Relaxed structures from a DFT study of an adlayer of atomic F on Al-terminated D023-ZrAl3(110)

They can include metastable forms and reference structures, such as a clean host or a free molecule. Learned potentials proposed many of the starting structures, and made any amorphous part.

A slab (Al66FZr18), relaxed in rev-vdW-DF2 with the first 48 atoms held:
85
Lattice="12.1265 0 0 -0.2084 12.1247 0 0 0 25" pbc="T T F"
Al 6.063 0 6
Al 0.993 1.01 6
Al 8.05 2.021 6
Al 2.979 3.031 6
Al 10.036 4.042 6
Al 4.966 5.052 6
Al -0.104 6.062 6
Al 6.952 7.073 6
Al 1.882 8.083 6
Al 8.938 9.094 6
Al 3.869 10.104 6
Al 10.925 11.114 6
Al 3.529 0.505 7.417
Zr 10.662 1.439 7.417
Zr 5.437 2.602 7.417
Al 0.444 3.537 7.417
Al 7.502 4.546 7.417
Zr 2.508 5.481 7.417
Zr 9.41 6.644 7.417
Al 4.416 7.579 7.417
Al 11.474 8.588 7.417
Zr 6.481 9.523 7.417
Zr 1.256 10.685 7.417
Al 8.389 11.62 7.417
Al 6.063 0 8.834
Al 0.993 1.01 8.834
Al 8.05 2.021 8.834
Al 2.979 3.031 8.834
Al 10.036 4.042 8.834
Al 4.966 5.052 8.834
Al -0.104 6.062 8.834
Al 6.952 7.073 8.834
Al 1.882 8.083 8.834
Al 8.938 9.094 8.834
Al 3.869 10.104 8.834
Al 10.925 11.114 8.834
Zr 3.451 0.581 10.25
Al 10.584 1.516 10.25
Al 5.515 2.525 10.25
Zr 0.522 3.46 10.25
Zr 7.423 4.623 10.25
Al 2.43 5.558 10.25
Al 9.488 6.567 10.25
Zr 4.495 7.502 10.25
Zr 11.396 8.665 10.25
Al 6.403 9.599 10.25
Al 1.334 10.608 10.25
Zr 8.467 11.543 10.25
Al 6.067 0 11.589
Al 8.05 2.017 11.589
Al 10.036 4.041 11.584
Al -0.105 6.066 11.59
Al 1.878 8.083 11.589
Al 3.868 10.104 11.584
Al 1.002 1.019 11.726
Al 2.968 3.019 11.721
Al 4.978 5.064 11.721
Al 6.944 7.064 11.726
Al 8.954 9.11 11.708
Al 10.909 11.098 11.708
Zr 10.649 1.445 13.05
Zr 5.448 2.591 13.053
Zr 2.497 5.492 13.053
Zr 9.422 6.639 13.05
Zr 6.476 9.535 13.05
Zr 1.261 10.673 13.05
Al 11.434 8.628 13.287
Al 8.43 11.58 13.288
Al 3.469 0.563 13.416
Al 0.503 3.478 13.417
Al 7.443 4.605 13.416
Al 4.477 7.521 13.417
Al 10.036 4.042 14.232
Al 3.869 10.104 14.232
Al 8.051 2.026 14.25
Al 12.021 6.058 14.251
Al 1.887 8.085 14.25
Al 5.85 12.123 14.25
Al 2.969 3.021 14.536
Al 4.976 5.062 14.535
Al 8.889 9.043 14.546
Al 10.975 11.165 14.547
Al 1.008 1.026 14.556
Al 6.937 7.057 14.555
F 9.933 10.104 15.722

A slab (Al66FZr18), relaxed in rev-vdW-DF2 with the first 48 atoms held:
85
Lattice="12.1265 0 0 -0.2084 12.1247 0 0 0 25" pbc="T T F"
Al 6.063 0 6
Al 0.993 1.01 6
Al 8.05 2.021 6
Al 2.979 3.031 6
Al 10.036 4.042 6
Al 4.966 5.052 6
Al -0.104 6.062 6
Al 6.952 7.073 6
Al 1.882 8.083 6
Al 8.938 9.094 6
Al 3.869 10.104 6
Al 10.925 11.114 6
Al 3.529 0.505 7.417
Zr 10.662 1.439 7.417
Zr 5.437 2.602 7.417
Al 0.444 3.537 7.417
Al 7.502 4.546 7.417
Zr 2.508 5.481 7.417
Zr 9.41 6.644 7.417
Al 4.416 7.579 7.417
Al 11.474 8.588 7.417
Zr 6.481 9.523 7.417
Zr 1.256 10.685 7.417
Al 8.389 11.62 7.417
Al 6.063 0 8.834
Al 0.993 1.01 8.834
Al 8.05 2.021 8.834
Al 2.979 3.031 8.834
Al 10.036 4.042 8.834
Al 4.966 5.052 8.834
Al -0.104 6.062 8.834
Al 6.952 7.073 8.834
Al 1.882 8.083 8.834
Al 8.938 9.094 8.834
Al 3.869 10.104 8.834
Al 10.925 11.114 8.834
Zr 3.451 0.581 10.25
Al 10.584 1.516 10.25
Al 5.515 2.525 10.25
Zr 0.522 3.46 10.25
Zr 7.423 4.623 10.25
Al 2.43 5.558 10.25
Al 9.488 6.567 10.25
Zr 4.495 7.502 10.25
Zr 11.396 8.665 10.25
Al 6.403 9.599 10.25
Al 1.334 10.608 10.25
Zr 8.467 11.543 10.25
Al 8.043 2.016 11.597
Al 10.037 4.039 11.586
Al -0.101 6.063 11.586
Al 1.887 8.09 11.597
Al 3.88 10.126 11.611
Al 5.832 12.115 11.613
Al 1.001 1.024 11.716
Al 2.966 3.025 11.715
Al 4.977 5.065 11.714
Al 6.944 7.057 11.712
Al 8.955 9.102 11.714
Al 10.912 11.104 11.713
Zr 5.443 2.602 13.046
Zr 9.423 6.63 13.048
Zr 6.494 9.509 13.001
Zr 1.257 10.679 13.046
Zr 10.654 1.442 13.054
Zr 2.504 5.488 13.054
Al 3.463 0.568 13.286
Al 0.511 3.469 13.419
Al 7.442 4.61 13.423
Al 4.484 7.532 13.444
Al 11.409 8.644 13.422
Al 8.437 11.552 13.445
Al 10.034 4.038 14.239
Al -0.1 6.06 14.238
Al 6.069 0.04 14.315
Al 8.052 2.03 14.251
Al 1.871 8.083 14.252
Al 3.83 10.099 14.313
Al 1.026 1.012 14.544
Al 2.977 2.996 14.541
Al 4.976 5.062 14.537
Al 6.948 7.074 14.533
Al 8.938 9.096 14.537
Al 10.916 11.1 14.533
F 4.855 11.12 15.566

A slab (Al66FZr18), relaxed in rev-vdW-DF2 with the first 48 atoms held:
85
Lattice="12.1265 0 0 -0.2084 12.1247 0 0 0 25" pbc="T T F"
Al 6.063 0 6
Al 0.993 1.01 6
Al 8.05 2.021 6
Al 2.979 3.031 6
Al 10.036 4.042 6
Al 4.966 5.052 6
Al -0.104 6.062 6
Al 6.952 7.073 6
Al 1.882 8.083 6
Al 8.938 9.094 6
Al 3.869 10.104 6
Al 10.925 11.114 6
Al 3.529 0.505 7.417
Zr 10.662 1.439 7.417
Zr 5.437 2.602 7.417
Al 0.444 3.537 7.417
Al 7.502 4.546 7.417
Zr 2.508 5.481 7.417
Zr 9.41 6.644 7.417
Al 4.416 7.579 7.417
Al 11.474 8.588 7.417
Zr 6.481 9.523 7.417
Zr 1.256 10.685 7.417
Al 8.389 11.62 7.417
Al 6.063 0 8.834
Al 0.993 1.01 8.834
Al 8.05 2.021 8.834
Al 2.979 3.031 8.834
Al 10.036 4.042 8.834
Al 4.966 5.052 8.834
Al -0.104 6.062 8.834
Al 6.952 7.073 8.834
Al 1.882 8.083 8.834
Al 8.938 9.094 8.834
Al 3.869 10.104 8.834
Al 10.925 11.114 8.834
Zr 3.451 0.581 10.25
Al 10.584 1.516 10.25
Al 5.515 2.525 10.25
Zr 0.522 3.46 10.25
Zr 7.423 4.623 10.25
Al 2.43 5.558 10.25
Al 9.488 6.567 10.25
Zr 4.495 7.502 10.25
Zr 11.396 8.665 10.25
Al 6.403 9.599 10.25
Al 1.334 10.608 10.25
Zr 8.467 11.543 10.25
Al 8.048 2.021 11.566
Al -0.103 6.063 11.566
Al 1.883 8.087 11.583
Al 3.869 10.104 11.583
Al 5.853 12.122 11.583
Al 1.001 1.027 11.718
Al 2.964 3.019 11.717
Al 10.036 4.042 11.661
Al 4.981 5.064 11.717
Al 6.944 7.056 11.718
Al 8.95 9.105 11.715
Al 10.913 11.104 11.714
Zr 10.642 1.439 13.038
Zr 5.44 2.592 13.043
Zr 2.506 5.492 13.043
Zr 9.429 6.644 13.038
Zr 6.472 9.524 13.046
Zr 1.266 10.685 13.046
Al 3.458 0.572 13.431
Al 0.459 3.502 13.409
Al 7.486 4.582 13.411
Al 4.489 7.512 13.432
Al 11.413 8.666 13.417
Al 8.451 11.542 13.42
Al 8.039 1.988 14.208
Al -0.094 6.095 14.208
Al 1.887 8.087 14.232
Al 3.869 10.104 14.234
Al 5.85 12.12 14.232
Al 0.98 1.044 14.534
Al 2.956 3.03 14.53
Al 10.036 4.043 14.53
Al 4.989 5.052 14.529
Al 6.965 7.041 14.533
Al 8.95 9.089 14.535
Al 10.915 11.118 14.535
F 10.036 4.042 16.228

A slab (Al66F3Zr18), relaxed in rev-vdW-DF2 with the first 48 atoms held:
87
Lattice="12.1265 0 0 -0.2084 12.1247 0 0 0 25" pbc="T T F"
Al 6.063 0 6
Al 0.993 1.01 6
Al 8.05 2.021 6
Al 2.979 3.031 6
Al 10.036 4.042 6
Al 4.966 5.052 6
Al -0.104 6.062 6
Al 6.952 7.073 6
Al 1.882 8.083 6
Al 8.938 9.094 6
Al 3.869 10.104 6
Al 10.925 11.114 6
Al 3.529 0.505 7.417
Zr 10.662 1.439 7.417
Zr 5.437 2.602 7.417
Al 0.444 3.537 7.417
Al 7.502 4.546 7.417
Zr 2.508 5.481 7.417
Zr 9.41 6.644 7.417
Al 4.416 7.579 7.417
Al 11.474 8.588 7.417
Zr 6.481 9.523 7.417
Zr 1.256 10.685 7.417
Al 8.389 11.62 7.417
Al 6.063 0 8.834
Al 0.993 1.01 8.834
Al 8.05 2.021 8.834
Al 2.979 3.031 8.834
Al 10.036 4.042 8.834
Al 4.966 5.052 8.834
Al -0.104 6.062 8.834
Al 6.952 7.073 8.834
Al 1.882 8.083 8.834
Al 8.938 9.094 8.834
Al 3.869 10.104 8.834
Al 10.925 11.114 8.834
Zr 3.451 0.581 10.25
Al 10.584 1.516 10.25
Al 5.515 2.525 10.25
Zr 0.522 3.46 10.25
Zr 7.423 4.623 10.25
Al 2.43 5.558 10.25
Al 9.488 6.567 10.25
Zr 4.495 7.502 10.25
Zr 11.396 8.665 10.25
Al 6.403 9.599 10.25
Al 1.334 10.608 10.25
Zr 8.467 11.543 10.25
Al 6.063 0 11.59
Al 8.05 2.021 11.59
Al 10.036 4.042 11.59
Al -0.104 6.062 11.59
Al 1.882 8.083 11.59
Al 3.868 10.104 11.59
Al 1.007 1.024 11.718
Al 2.966 3.017 11.718
Al 4.979 5.066 11.717
Al 6.939 7.059 11.718
Al 8.952 9.107 11.717
Al 10.911 11.1 11.718
Zr 10.654 1.447 13.062
Zr 5.445 2.595 13.062
Zr 2.5 5.489 13.062
Zr 9.418 6.636 13.062
Zr 6.473 9.53 13.062
Zr 1.264 10.678 13.062
Al 3.485 0.547 13.302
Al 0.487 3.494 13.302
Al 7.458 4.589 13.302
Al 4.46 7.536 13.302
Al 11.43 8.631 13.302
Al 8.433 11.577 13.302
Al 6.063 0 14.251
Al 8.049 2.021 14.251
Al 10.036 4.042 14.251
Al -0.104 6.062 14.251
Al 1.882 8.083 14.251
Al 3.868 10.104 14.251
Al 0.96 0.977 14.564
Al 3.012 3.065 14.564
Al 4.933 5.019 14.564
Al 6.985 7.106 14.564
Al 8.905 9.06 14.564
Al 10.958 11.148 14.564
F 1.985 2.02 15.769
F 5.959 6.063 15.77
F 9.934 10.103 15.769

A slab (Al66F3Zr18), relaxed in rev-vdW-DF2 with the first 48 atoms held:
87
Lattice="12.1265 0 0 -0.2084 12.1247 0 0 0 25" pbc="T T F"
Al 6.063 0 6
Al 0.993 1.01 6
Al 8.05 2.021 6
Al 2.979 3.031 6
Al 10.036 4.042 6
Al 4.966 5.052 6
Al -0.104 6.062 6
Al 6.952 7.073 6
Al 1.882 8.083 6
Al 8.938 9.094 6
Al 3.869 10.104 6
Al 10.925 11.114 6
Al 3.529 0.505 7.417
Zr 10.662 1.439 7.417
Zr 5.437 2.602 7.417
Al 0.444 3.537 7.417
Al 7.502 4.546 7.417
Zr 2.508 5.481 7.417
Zr 9.41 6.644 7.417
Al 4.416 7.579 7.417
Al 11.474 8.588 7.417
Zr 6.481 9.523 7.417
Zr 1.256 10.685 7.417
Al 8.389 11.62 7.417
Al 6.063 0 8.834
Al 0.993 1.01 8.834
Al 8.05 2.021 8.834
Al 2.979 3.031 8.834
Al 10.036 4.042 8.834
Al 4.966 5.052 8.834
Al -0.104 6.062 8.834
Al 6.952 7.073 8.834
Al 1.882 8.083 8.834
Al 8.938 9.094 8.834
Al 3.869 10.104 8.834
Al 10.925 11.114 8.834
Zr 3.451 0.581 10.25
Al 10.584 1.516 10.25
Al 5.515 2.525 10.25
Zr 0.522 3.46 10.25
Zr 7.423 4.623 10.25
Al 2.43 5.558 10.25
Al 9.488 6.567 10.25
Zr 4.495 7.502 10.25
Zr 11.396 8.665 10.25
Al 6.403 9.599 10.25
Al 1.334 10.608 10.25
Zr 8.467 11.543 10.25
Al 6.064 0.009 11.602
Al 8.061 2.045 11.614
Al 10.016 4.029 11.613
Al 12.015 6.056 11.602
Al 1.887 8.081 11.59
Al 3.871 10.105 11.592
Al 1.012 1.021 11.702
Al 2.969 3.022 11.708
Al 4.974 5.066 11.708
Al 6.938 7.063 11.703
Al 8.945 9.102 11.721
Al 10.921 11.102 11.719
Zr 10.68 1.431 13.001
Zr 5.439 2.6 13.052
Zr 2.505 5.484 13.062
Zr 9.415 6.639 13.054
Zr 6.473 9.53 13.061
Zr 1.274 10.675 13.055
Al 7.45 4.598 13.21
Al 3.486 0.545 13.294
Al 0.482 3.485 13.311
Al 4.46 7.537 13.293
Al 11.421 8.647 13.421
Al 8.453 11.579 13.436
Al 1.878 8.079 14.242
Al 6.05 0.002 14.259
Al 8.008 2.013 14.316
Al 10.048 4.079 14.322
Al -0.101 6.074 14.258
Al 3.872 10.107 14.257
Al 7.014 7.119 14.549
Al 8.961 9.117 14.545
Al 10.915 11.115 14.546
Al 0.943 0.96 14.552
Al 3.011 3.06 14.562
Al 4.935 4.999 14.562
F 8.999 3.067 15.562
F 5.988 6.054 15.728
F 1.981 2.005 15.753

A slab (Al66F3Zr18), relaxed in rev-vdW-DF2 with the first 48 atoms held:
87
Lattice="12.1265 0 0 -0.2084 12.1247 0 0 0 25" pbc="T T F"
Al 6.063 0 6
Al 0.993 1.01 6
Al 8.05 2.021 6
Al 2.979 3.031 6
Al 10.036 4.042 6
Al 4.966 5.052 6
Al -0.104 6.062 6
Al 6.952 7.073 6
Al 1.882 8.083 6
Al 8.938 9.094 6
Al 3.869 10.104 6
Al 10.925 11.114 6
Al 3.529 0.505 7.417
Zr 10.662 1.439 7.417
Zr 5.437 2.602 7.417
Al 0.444 3.537 7.417
Al 7.502 4.546 7.417
Zr 2.508 5.481 7.417
Zr 9.41 6.644 7.417
Al 4.416 7.579 7.417
Al 11.474 8.588 7.417
Zr 6.481 9.523 7.417
Zr 1.256 10.685 7.417
Al 8.389 11.62 7.417
Al 6.063 0 8.834
Al 0.993 1.01 8.834
Al 8.05 2.021 8.834
Al 2.979 3.031 8.834
Al 10.036 4.042 8.834
Al 4.966 5.052 8.834
Al -0.104 6.062 8.834
Al 6.952 7.073 8.834
Al 1.882 8.083 8.834
Al 8.938 9.094 8.834
Al 3.869 10.104 8.834
Al 10.925 11.114 8.834
Zr 3.451 0.581 10.25
Al 10.584 1.516 10.25
Al 5.515 2.525 10.25
Zr 0.522 3.46 10.25
Zr 7.423 4.623 10.25
Al 2.43 5.558 10.25
Al 9.488 6.567 10.25
Zr 4.495 7.502 10.25
Zr 11.396 8.665 10.25
Al 6.403 9.599 10.25
Al 1.334 10.608 10.25
Zr 8.467 11.543 10.25
Al 6.07 0.001 11.59
Al 8.05 2.021 11.594
Al 10.029 4.04 11.59
Al -0.103 6.069 11.59
Al 1.883 8.084 11.594
Al 3.867 10.097 11.59
Al 1.002 1.019 11.732
Al 2.971 3.023 11.732
Al 4.98 5.067 11.713
Al 6.939 7.06 11.708
Al 8.95 9.105 11.707
Al 10.911 11.1 11.713
Zr 9.399 6.655 13.034
Zr 6.493 9.511 13.035
Zr 10.646 1.451 13.059
Zr 5.453 2.591 13.059
Zr 2.498 5.497 13.059
Zr 1.267 10.669 13.059
Al 7.454 4.599 13.316
Al 4.469 7.533 13.315
Al 11.422 8.633 13.315
Al 8.436 11.569 13.314
Al 3.471 0.561 13.424
Al 0.502 3.48 13.424
Al 10.037 4.061 14.242
Al 12.002 6.062 14.242
Al 3.888 10.104 14.242
Al 5.854 12.105 14.242
Al 8.05 2.022 14.26
Al 1.883 8.083 14.26
Al 1.011 1.029 14.552
Al 2.963 3.013 14.552
Al 4.903 4.987 14.559
Al 10.988 11.179 14.559
Al 6.994 7.119 14.718
Al 8.895 9.051 14.715
F 5.923 6.028 15.785
F 9.966 10.139 15.784
F 7.949 8.076 16.055

A slab (Al66F3Zr18), relaxed in rev-vdW-DF2 with the first 48 atoms held:
87
Lattice="12.1265 0 0 -0.2084 12.1247 0 0 0 25" pbc="T T F"
Al 6.063 0 6
Al 0.993 1.01 6
Al 8.05 2.021 6
Al 2.979 3.031 6
Al 10.036 4.042 6
Al 4.966 5.052 6
Al -0.104 6.062 6
Al 6.952 7.073 6
Al 1.882 8.083 6
Al 8.938 9.094 6
Al 3.869 10.104 6
Al 10.925 11.114 6
Al 3.529 0.505 7.417
Zr 10.662 1.439 7.417
Zr 5.437 2.602 7.417
Al 0.444 3.537 7.417
Al 7.502 4.546 7.417
Zr 2.508 5.481 7.417
Zr 9.41 6.644 7.417
Al 4.416 7.579 7.417
Al 11.474 8.588 7.417
Zr 6.481 9.523 7.417
Zr 1.256 10.685 7.417
Al 8.389 11.62 7.417
Al 6.063 0 8.834
Al 0.993 1.01 8.834
Al 8.05 2.021 8.834
Al 2.979 3.031 8.834
Al 10.036 4.042 8.834
Al 4.966 5.052 8.834
Al -0.104 6.062 8.834
Al 6.952 7.073 8.834
Al 1.882 8.083 8.834
Al 8.938 9.094 8.834
Al 3.869 10.104 8.834
Al 10.925 11.114 8.834
Zr 3.451 0.581 10.25
Al 10.584 1.516 10.25
Al 5.515 2.525 10.25
Zr 0.522 3.46 10.25
Zr 7.423 4.623 10.25
Al 2.43 5.558 10.25
Al 9.488 6.567 10.25
Zr 4.495 7.502 10.25
Zr 11.396 8.665 10.25
Al 6.403 9.599 10.25
Al 1.334 10.608 10.25
Zr 8.467 11.543 10.25
Al 8.051 2.024 11.59
Al 10.042 4.051 11.603
Al -0.093 6.079 11.615
Al 1.866 8.071 11.615
Al 3.86 10.098 11.603
Al 5.851 12.123 11.59
Al 1.005 1.027 11.706
Al 2.972 3.017 11.705
Al 4.98 5.06 11.705
Al 6.936 7.061 11.706
Al 8.942 9.105 11.725
Al 10.914 11.111 11.725
Zr 2.521 5.469 12.998
Zr 10.655 1.454 13.061
Zr 5.442 2.597 13.054
Zr 9.41 6.635 13.054
Zr 6.467 9.529 13.061
Zr 1.264 10.685 13.054
Al 3.486 0.549 13.296
Al 0.484 3.515 13.31
Al 7.457 4.588 13.296
Al 4.439 7.539 13.31
Al 11.41 8.651 13.301
Al 8.448 11.562 13.421
Al 6.06 0.002 14.243
Al 8.047 2.024 14.243
Al 10.021 4.048 14.273
Al 11.988 6.065 14.321
Al 1.878 8.117 14.321
Al 3.862 10.119 14.273
Al 0.944 0.968 14.551
Al 3.011 3.08 14.558
Al 4.917 5.02 14.558
Al 6.994 7.123 14.551
Al 8.973 9.105 14.553
Al 10.914 11.08 14.553
F 0.877 7.084 15.586
F 1.978 2.017 15.745
F 5.962 6.07 15.745

A slab (Al66F6Zr18), relaxed in rev-vdW-DF2 with the first 48 atoms held:
90
Lattice="12.1265 0 0 -0.2084 12.1247 0 0 0 25" pbc="T T F"
Al 6.063 0 6
Al 0.993 1.01 6
Al 8.05 2.021 6
Al 2.979 3.031 6
Al 10.036 4.042 6
Al 4.966 5.052 6
Al -0.104 6.062 6
Al 6.952 7.073 6
Al 1.882 8.083 6
Al 8.938 9.094 6
Al 3.869 10.104 6
Al 10.925 11.114 6
Al 3.529 0.505 7.417
Zr 10.662 1.439 7.417
Zr 5.437 2.602 7.417
Al 0.444 3.537 7.417
Al 7.502 4.546 7.417
Zr 2.508 5.481 7.417
Zr 9.41 6.644 7.417
Al 4.416 7.579 7.417
Al 11.474 8.588 7.417
Zr 6.481 9.523 7.417
Zr 1.256 10.685 7.417
Al 8.389 11.62 7.417
Al 6.063 0 8.834
Al 0.993 1.01 8.834
Al 8.05 2.021 8.834
Al 2.979 3.031 8.834
Al 10.036 4.042 8.834
Al 4.966 5.052 8.834
Al -0.104 6.062 8.834
Al 6.952 7.073 8.834
Al 1.882 8.083 8.834
Al 8.938 9.094 8.834
Al 3.869 10.104 8.834
Al 10.925 11.114 8.834
Zr 3.451 0.581 10.25
Al 10.584 1.516 10.25
Al 5.515 2.525 10.25
Zr 0.522 3.46 10.25
Zr 7.423 4.623 10.25
Al 2.43 5.558 10.25
Al 9.488 6.567 10.25
Zr 4.495 7.502 10.25
Zr 11.396 8.665 10.25
Al 6.403 9.599 10.25
Al 1.334 10.608 10.25
Zr 8.467 11.543 10.25
Al 8.043 2.02 11.605
Al 10.036 4.048 11.605
Al -0.081 6.087 11.622
Al 1.885 8.093 11.644
Al 3.858 10.101 11.644
Al 5.83 12.101 11.622
Al 0.993 1.024 11.696
Al 2.973 3.021 11.697
Al 4.979 5.052 11.695
Al 6.953 7.06 11.695
Al 8.949 9.1 11.697
Al 10.911 11.114 11.696
Zr 2.525 5.465 13.009
Zr 6.498 9.507 13.009
Zr 1.241 10.7 13.002
Zr 10.66 1.442 13.069
Zr 5.444 2.599 13.059
Zr 9.414 6.637 13.059
Al 3.471 0.555 13.225
Al 4.481 7.515 13.232
Al 11.423 8.644 13.225
Al 0.497 3.49 13.32
Al 7.465 4.582 13.3
Al 8.437 11.567 13.32
Al 6.109 0.05 14.329
Al 8.059 2.035 14.269
Al 10.023 4.033 14.269
Al 11.975 6.017 14.33
Al 1.855 8.057 14.419
Al 3.896 10.132 14.419
Al 0.974 0.953 14.557
Al 3.028 3.063 14.561
Al 4.913 5.022 14.558
Al 6.982 7.126 14.558
Al 8.908 9.044 14.56
Al 10.982 11.134 14.557
F 0.78 7.105 15.617
F 2.955 9.016 15.611
F 4.829 11.224 15.617
F 2.013 1.994 15.747
F 5.945 6.075 15.742
F 9.959 10.077 15.747

A slab (Al66F6Zr18), relaxed in rev-vdW-DF2 with the first 48 atoms held:
90
Lattice="12.1265 0 0 -0.2084 12.1247 0 0 0 25" pbc="T T F"
Al 6.063 0 6
Al 0.993 1.01 6
Al 8.05 2.021 6
Al 2.979 3.031 6
Al 10.036 4.042 6
Al 4.966 5.052 6
Al -0.104 6.062 6
Al 6.952 7.073 6
Al 1.882 8.083 6
Al 8.938 9.094 6
Al 3.869 10.104 6
Al 10.925 11.114 6
Al 3.529 0.505 7.417
Zr 10.662 1.439 7.417
Zr 5.437 2.602 7.417
Al 0.444 3.537 7.417
Al 7.502 4.546 7.417
Zr 2.508 5.481 7.417
Zr 9.41 6.644 7.417
Al 4.416 7.579 7.417
Al 11.474 8.588 7.417
Zr 6.481 9.523 7.417
Zr 1.256 10.685 7.417
Al 8.389 11.62 7.417
Al 6.063 0 8.834
Al 0.993 1.01 8.834
Al 8.05 2.021 8.834
Al 2.979 3.031 8.834
Al 10.036 4.042 8.834
Al 4.966 5.052 8.834
Al -0.104 6.062 8.834
Al 6.952 7.073 8.834
Al 1.882 8.083 8.834
Al 8.938 9.094 8.834
Al 3.869 10.104 8.834
Al 10.925 11.114 8.834
Zr 3.451 0.581 10.25
Al 10.584 1.516 10.25
Al 5.515 2.525 10.25
Zr 0.522 3.46 10.25
Zr 7.423 4.623 10.25
Al 2.43 5.558 10.25
Al 9.488 6.567 10.25
Zr 4.495 7.502 10.25
Zr 11.396 8.665 10.25
Al 6.403 9.599 10.25
Al 1.334 10.608 10.25
Zr 8.467 11.543 10.25
Al 8.037 2.006 11.608
Al 10.032 4.04 11.597
Al -0.099 6.059 11.599
Al 1.887 8.096 11.608
Al 5.841 12.097 11.595
Al 1 1.037 11.703
Al 2.971 3.032 11.705
Al 4.981 5.074 11.713
Al 6.959 7.072 11.696
Al 8.961 9.12 11.724
Al 3.863 10.08 11.726
Al 10.904 11.11 11.705
Zr 6.479 9.535 13.048
Zr 1.258 10.704 13.008
Zr 10.672 1.446 13.073
Zr 5.448 2.611 13.062
Zr 2.501 5.494 13.059
Zr 9.421 6.649 13.06
Al 3.487 0.573 13.178
Al 4.469 7.517 13.199
Al 0.488 3.504 13.305
Al 7.461 4.613 13.295
Al 11.44 8.647 13.308
Al 8.446 11.578 13.334
Al 6.149 0.131 14.243
Al 8.097 2.08 14.275
Al 10.052 4.067 14.256
Al -0.093 6.08 14.268
Al 1.916 8.085 14.315
Al 0.972 0.934 14.583
Al 3.027 3.071 14.559
Al 4.918 5.03 14.563
Al 6.959 7.144 14.552
Al 8.905 9.071 14.572
Al 10.97 11.13 14.566
F 5.051 10.772 15.032
Al 3.111 10.592 15.207
F 2.008 2.003 15.723
F 5.941 6.077 15.745
F 2.915 8.824 15.741
F 9.954 10.095 15.782
F 3.023 11.4 16.677

A slab (Al66F6Zr18), relaxed in rev-vdW-DF2 with the first 48 atoms held:
90
Lattice="12.1265 0 0 -0.2084 12.1247 0 0 0 25" pbc="T T F"
Al 6.063 0 6
Al 0.993 1.01 6
Al 8.05 2.021 6
Al 2.979 3.031 6
Al 10.036 4.042 6
Al 4.966 5.052 6
Al -0.104 6.062 6
Al 6.952 7.073 6
Al 1.882 8.083 6
Al 8.938 9.094 6
Al 3.869 10.104 6
Al 10.925 11.114 6
Al 3.529 0.505 7.417
Zr 10.662 1.439 7.417
Zr 5.437 2.602 7.417
Al 0.444 3.537 7.417
Al 7.502 4.546 7.417
Zr 2.508 5.481 7.417
Zr 9.41 6.644 7.417
Al 4.416 7.579 7.417
Al 11.474 8.588 7.417
Zr 6.481 9.523 7.417
Zr 1.256 10.685 7.417
Al 8.389 11.62 7.417
Al 6.063 0 8.834
Al 0.993 1.01 8.834
Al 8.05 2.021 8.834
Al 2.979 3.031 8.834
Al 10.036 4.042 8.834
Al 4.966 5.052 8.834
Al -0.104 6.062 8.834
Al 6.952 7.073 8.834
Al 1.882 8.083 8.834
Al 8.938 9.094 8.834
Al 3.869 10.104 8.834
Al 10.925 11.114 8.834
Zr 3.451 0.581 10.25
Al 10.584 1.516 10.25
Al 5.515 2.525 10.25
Zr 0.522 3.46 10.25
Zr 7.423 4.623 10.25
Al 2.43 5.558 10.25
Al 9.488 6.567 10.25
Zr 4.495 7.502 10.25
Zr 11.396 8.665 10.25
Al 6.403 9.599 10.25
Al 1.334 10.608 10.25
Zr 8.467 11.543 10.25
Al 8.053 2.04 11.628
Al 10.017 4.029 11.616
Al -0.103 6.062 11.616
Al 1.906 8.102 11.62
Al 3.872 10.103 11.643
Al 5.832 12.111 11.63
Al 0.995 1.019 11.694
Al 2.968 3.025 11.7
Al 4.973 5.059 11.7
Al 6.951 7.061 11.697
Al 8.952 9.099 11.698
Al 10.918 11.108 11.695
Zr 10.674 1.427 13.005
Zr 6.5 9.508 13.007
Zr 1.246 10.694 13.002
Zr 5.433 2.603 13.059
Zr 2.508 5.477 13.066
Zr 9.416 6.641 13.06
Al 3.47 0.543 13.227
Al 7.456 4.596 13.22
Al 4.476 7.531 13.229
Al 0.474 3.484 13.318
Al 11.44 8.635 13.319
Al 8.44 11.581 13.333
Al 6.086 0.045 14.342
Al 8.022 2.027 14.343
Al 10.044 4.071 14.329
Al 12.02 6.059 14.284
Al 1.85 8.038 14.327
Al 3.864 10.097 14.426
Al 0.952 0.947 14.554
Al 3.018 3.048 14.559
Al 4.925 5.012 14.555
Al 6.997 7.133 14.557
Al 8.906 9.071 14.562
Al 10.965 11.153 14.563
F 8.995 3.089 15.595
F 2.916 8.999 15.612
F 4.812 11.197 15.611
F 1.998 1.988 15.742
F 5.958 6.068 15.723
F 9.938 10.103 15.77
